Simulation summary

compound  space group  system  functional  result
trigonal Sr2CdH6  P-3m1  on the lattice of Sr2MgH6  HSE06  calculated minimum direct band gap 2.413 eV
cubic MgZrPdAg  F-43m  on the lattice of MgZrPdZn  PBEsol  B0 145 GPa